| formula | space group | case | theory | remark | computed VBM–CBM gap [eV] | measured |
|---|---|---|---|---|---|---|
| Au2N2C2SO | Pm | - | DD-r2SCANH | - | 3.42 | - |
| InIrBe<sub>4</sub> | No. 216 | constrained to the Be<sub>4</sub>IrAl lattice | PBEsol | - | 0.27 | - |
| AlCuCOCl<sub>4</sub> | No. 2 | uniaxial strain ∥ [100]: +1% | LDA | - | 3.63 | - |
| CrTiZr<sub>2</sub>Hf<sub>4</sub>N<sub>4</sub> | No. 44 | - | PBEsol | - | 0.00 | - |
| InAl2As2Bi | P3m1 | on the lattice of InAl2As2Sb | GW (G0W0 from HSE06) | - | 0.79 | - |
| SrFe2SiP | I4mm | - | HSE06 | - | 0.00 | - |
| Ge<sub>5</sub>S<sub>4</sub>Se | No. 139 | - | PBEsol | - | 0.00 | - |
| MgCd2WO6 | R3 | +1.5% shear strain between [0001] and [11-20] | DD-r2SCANH+SOC | - | 4.61 | - |
| Li<sub>3</sub>Fr<sub>2</sub>I<sub>5</sub> | No. 12 | - | HSE06 | - | 4.59 | - |
| Zn<sub>4</sub>MgS<sub>3</sub>Te<sub>2</sub> | No. 44 | - | RS-DDH | - | 2.11 | - |
| Heusler SnPd<sub>2</sub>Sc | No. 225 | uniaxial strain ∥ [001]: +1% | HSE06 | - | 0.00 | unstrained SnPd2Sc (BiF3 type, Fm-3m): band gap 0 eV (a metal, no gap) |
| V<sub>2</sub>HfCN<sub>2</sub> | No. 107 | - | HSE06 | - | 0.00 | - |
| HfNiGe | P63mc | - | r²SCAN | - | 0.00 | - |
| Ti<sub>4</sub>S<sub>5</sub>Se<sub>3</sub> | No. 6 | constrained to the Zr<sub>4</sub>S<sub>5</sub>Se<sub>3</sub> lattice | HSE06 | doubtful: a control may not isolate what it is meant to, or may not be quite as described | 1.06 | - |
| VGaO<sub>4</sub> | No. 13 | constrained to the InVO<sub>4</sub> lattice | HSE06 | - | 2.91 | - |
| BaSO<sub>4</sub> | No. 141 | - | r²SCAN | doubtful: two programs disagree under PBEsol | 6.18 | - |
| GaAl3BAs5 | R3m | - | LDA | - | 0.25 | - |
| BeK<sub>2</sub>Rb<sub>2</sub>As<sub>2</sub> | No. 166 | - | PBE0 | - | 2.00 | - |
| Y<sub>3</sub>LaO<sub>6</sub> | No. 146 | - | HSE06 | - | 5.73 | - |
| Be<sub>2</sub>PN<sub>3</sub> | No. 36 | +1.5% [001] uniaxial strain, lateral dimensions fixed | HSE06 | - | 6.29 | - |
| BaAs<sub>2</sub>O<sub>4</sub> | No. 166 | - | evGW0@r2SCAN | - | 3.36 | - |
| wurtzite CdO | P63mc | - | HSE12s | - | 1.41 | CdO (Fm-3m): optical gap 2.3 eV |
| Mg<sub>2</sub>Si | No. 225 | - | HSE06 | - | 0.56 | band gap 0.77 eV (antifluorite, 0 K, indirect) |
| NbTaZr<sub>2</sub>O<sub>8</sub>F<sub>2</sub> | No. 3 | +2.25% equibiaxial strain in (001) | r2SCAN+D3(BJ)-ATM | - | 3.64 | - |